Calculated properties

Bi2KO6Rb (space group #146), gap: HSE06, wavelength: 589, thickness: 500 by r2SCAN with independent particles and HSE06's gap → spread of the onset of absorption between polarisations 0.33 eV, absorption coefficient at 589 nm 0.00 per μm, limiting solar efficiency of a film 500 nm thick 6.0 %, electronic permittivity by independent particles 3.82
CaHf11N16Rb2 (space group #164), gap: HSE06, wavelength: 589, thickness: 500 by r2SCAN with independent particles and HSE06's gap → spread of the onset of absorption between polarisations 0.04 eV, absorption coefficient at 589 nm 0.00 per μm, limiting solar efficiency of a film 500 nm thick 3.6 %, electronic permittivity by independent particles 6.34
delafossite CuO2Y (space group #166), gap: HSE06, wavelength: 589, thickness: 500 by r2SCAN with independent particles and HSE06's gap → spread of the onset of absorption between polarisations 0.01 eV, absorption coefficient at 589 nm 0.00 per μm, electronic permittivity by independent particles 4.21, Abbe number 16.8
AsB2P (space group #122), gap: HSE06, wavelength: 589, thickness: 500 by r2SCAN+rVV10 with independent particles and HSE06's gap → spread of the onset of absorption between polarisations 0.34 eV, absorption coefficient at 589 nm 0.00 per μm, limiting solar efficiency of a film 500 nm thick 0.4 %, electronic permittivity by independent particles 8.56
Tb2HfN2S2 (space group Cmce), gap: HSE06, wavelength: 589, thickness: 500 by r2SCAN with independent particles and HSE06's gap → spread of the onset of absorption between polarisations 0.43 eV, absorption coefficient at 589 nm 0.00 per μm, limiting solar efficiency of a film 500 nm thick 8.9 %, electronic permittivity by independent particles 6.99
Al2Na3O12P3 (space group #15), gap: G0W0, wavelength: 193, thickness: 500 by r2SCAN with independent particles and G0W0's gap → spread of the onset of absorption between polarisations 0.26 eV, absorption coefficient at 193 nm 0.00 per μm, limiting solar efficiency of a film 500 nm thick 0.0 %, electronic permittivity by independent particles 2.31, Abbe number 118.6